First-principles data

1. Sr3Pt2Ga (041) surface (Cmcm): r2SCAN surface energy 0.55 J/m²
2. Zr2Be17 (01-15) surface (R-3m): r2SCAN+rVV10 surface energy 3.04 J/m²
3. cubic SrSnO3 (211) surface: r2SCAN surface energy 1.47 J/m²
4. Bi8In4Nb3ReO28 (01-1) surface (P1): r2SCAN (remark: may be polar) surface energy 0.70 J/m²
5. TaNi2Ru (221) surface (P4/mmm): r2SCAN surface energy 2.87 J/m²
6. Bi24ZrSb7S48 (010) surface (P1): r2SCAN+rVV10 surface energy 0.33 J/m²
7. FeCo3Ni3 (P63/m), (0001) surface: r2SCAN surface energy 2.27 J/m²
8. ScPd2In2 (01-11) surface (P-3m1): r2SCAN surface energy 1.24 J/m²
9. La2Rh3Al5 (021) surface (Ibam): r2SCAN surface energy 1.40 J/m²
10. Y2NiIn2Sn4 (150) surface (Cmmm), NSP calculation: r2SCAN surface energy 0.89 J/m²
11. Ti8CN4 (100) surface (P-4m2): r2SCAN surface energy 1.83 J/m²
12. Lu3Ni2Ga4 (12-30) surface (P-6), NSP calculation: r2SCAN surface energy 1.62 J/m²
13. La3Pd4Zn4 (Immm), (114) surface: r2SCAN surface energy 1.02 J/m²
14. TbAl4 (103) surface (Imma): r2SCAN surface energy 1.25 J/m²
15. C15 CaIr2 (111) surface: r2SCAN surface energy 1.69 J/m²
16. LaPt2Ge2 (P21/c), (21-2) surface: r2SCAN surface energy 1.16 J/m²
17. CrZrSbO6 (110) surface (P42nm): r2SCAN+U surface energy 1.28 J/m²
18. RuO4 (310) surface (P-43n): r2SCAN+rVV10 surface energy 0.19 J/m²
19. Zr3Ti2Ga3 (21-31) surface (P63/mcm): r2SCAN+rVV10 surface energy 2.19 J/m²
20. Pr2CuGa3 (10-13) surface (P3m1): r2SCAN surface energy 1.13 J/m²
21. ordered MgSe0.2S0.8 (110) surface (I4/mmm): r2SCAN surface energy 0.44 J/m²
22. Ta6C3N (2-1-16) surface (R3): r2SCAN surface energy 2.96 J/m²
23. Ga3VO7 (11-23) surface (R3m): r2SCAN (remark: may be polar) surface energy 1.24 J/m²
24. AgCd2AlSe4 (101) surface (I-42m): r2SCAN+rVV10 (remark: may be polar) surface energy 0.67 J/m²